Simulation summary

La2Pt2Si (Immm)
functional: r²SCAN
volume: 22.3 Å³/atom